When the reaction O-H* + MoO2(acac)2 → O-MoO2(acac)* + Hacac (MoO2(acac)2 = bis(acetylacetonato)dioxomolybdenum) at a full inhibitor layer of bis(dimethylamino)dimethylsilane (bound by SiMe2(NMe2)2 + H* → SiC4H12N* + C2H7N; 1.8 per nm²), less one molecule per cell, on a-Al2O3 (7.2 OH/nm²) (lateral cell area 1.11 nm², under 10 Pa of gas) is calculated with transition-state theory on ωB97M-V//r2SCAN+rVV10 (remark: not checked against measurements; one patch of a glass that a learned potential made; the slab has a lower form; with estimated vibrations), the Arrhenius activation energy of desorption of the gaseous product (250 °C) is 0.79 eV and the log10 of the rate constant of desorption of the gaseous product in s⁻¹ (250 °C) is 10.3. We ran rev-vdW-DF2//r2SCAN+rVV10 on the reaction MoO2Cl2 → MoO2Cl* + Cl* at a full inhibitor layer of bis(dimethylamino)dimethylsilane (bound by SiMe2(NMe2)2 + H* → SiC4H12N* + C2H7N; 1.7 per nm²), less one molecule per cell, on amorphous HfO2 with 6.7 OH per nm² (1.19 nm² cell) (remark: not checked against measurements; in the adsorbed product the ligand only bridges to the surface; one patch of a glass that a learned potential made) and found that its reaction energy (from the separated reactants to the adsorbed products) is -1.21 eV. When bis(cyclopentadienyl)dimethylhafnium adsorbed on Mo (110), bare (A = 1.12 nm² per cell) is calculated with r2SCAN+rVV10 (remark: the adsorbed molecule has a nearly broken bond), the molecular adsorption energy (negative if bound) is -2.18 eV. When the reaction Ru(PhEt)(Et-chd) → Ru(PhEt)* + Et-chd* (Ru(PhEt)(Et-chd) = (1-ethyl-1,4-cyclohexadiene)(ethylbenzene)ruthenium) at a full inhibitor layer of aniline (bound by aniline → C6H6N* + ½ H2; 5.4 per nm²), less one molecule per cell, on Cu (111), bare (lateral cell area 1.48 nm², under 10 Pa of gas) is calculated with transition-state theory on r2SCAN+rVV10 (remark: not checked against measurements; a surface atom is drawn up, over an unknown barrier; from a constrained structure, not a true saddle; the final products' energy is unknown; the inhibitors move aside, over an unknown barrier; with estimated vibrations), the log10 of the net rate per site in s⁻¹, ignoring competing reactions (150 °C) is -31.9, the log10 of the net rate per site in s⁻¹, ignoring competing reactions (250 °C) is -25.7 and the log10 of the net rate per site in s⁻¹, ignoring competing reactions (350 °C) is -21.5.